According to r2SCAN, a (100)-oriented surface of SrAuSi3 (I4mm, no. 107) (terminated by SrAuSi3 over SrAuSi3) has an isotropic surface stress f (tensile positive) of 0.2 N/m.